Calculated properties

| Formula | System | Theory | Remark | Result |
|---|---|---|---|---|
| interstitial H at the coincidence interface of B20 CoSi(001) with two sheets of graphene | most stable interstitial site, one solute atom per 0.77 nm², matched at 4:15 surface cells, rotated by 15°, graphene strained by 0.8% and -3% | r²SCAN+rVV10 | not checked against measurements; an idealized interface, with no sites tried inside the graphene; may not be fully relaxed; the host has moments that may be an artifact; the interface was relaxed in a higher electronic state | energy of the segregated solute minus that of the solute at an interstitial site in bulk CoSi -1.08 eV |
| interstitial H at the coincidence interface of B20 CoSi(001) with Ta-terminated WC-type TaN(0001) | one solute atom per 1.54 nm², matched at 8:21 surface cells, rotated by 0°, TaN strained by -0.5% and -1.5% | r2SCAN | not checked against measurements; an idealized interface, with no sites tried inside the TaN; the host has moments that may be an artifact; the interface was relaxed in a higher electronic state | E_seg at the most stable site, relative to a bulk CoSi interstitial site (negative = bound) -0.92 eV |
| interstitial N at the coincidence interface of B20 CoSi(001) with O-terminated α-quartz SiO2(0001) | one impurity atom per 1.54 nm², near-coincidence match of 8:7 surface cells, in-plane rotation 0°, misfit accommodated by straining SiO2 2.9% and 1.8% | RPBE | not checked against measurements; an idealized interface, with no sites tried inside the SiO2; the partner has distorted; the host has moments that may be an artifact; the interface was relaxed in a higher electronic state | E_seg at the most stable site, relative to a bulk CoSi interstitial site (negative = bound) -3.12 eV |
| B20-structured CoSi(001) / TiN(111) (N-terminated) coincidence interface containing interstitial H | one impurity atom per 1.15 nm², near-coincidence match of 6:15 surface cells, in-plane rotation 0°, misfit accommodated by straining TiN 1.5% and -2.4% | r2SCAN | not checked against measurements; an idealized interface, with no sites tried inside the TiN; may not be fully relaxed; the host has moments that may be an artifact; the interface was relaxed in a higher electronic state | E_seg at the most stable site, relative to a bulk CoSi interstitial site (negative = bound) -0.85 eV |
| interstitial C at the coincidence interface of B20 CoSi(001) with Ti(0001) | 1 solute per 1.15 nm², 6:15 surface unit cell match, twist angle 0°, Ti strain 3.4% and -0.5% | r2SCAN | not checked against measurements; an idealized interface, with no sites tried inside the Ti; the partner has distorted; the host has moments that may be an artifact; the interface was relaxed in a higher electronic state | E_seg at the most stable site, relative to a bulk CoSi interstitial site (negative = bound) -5.52 eV |
| interstitial C at the coincidence interface of B20 CoSi(001) with bcc Ta(110) | 1 solute per 1.15 nm², 6:15 surface unit cell match, twist angle 1°, Ta strain 2.7% and -3.2% | RPBE | not checked against measurements; an idealized interface, with no sites tried inside the Ta; the interface was relaxed in a higher electronic state | E_seg at the most stable site, relative to a bulk CoSi interstitial site (negative = bound) -4.80 eV |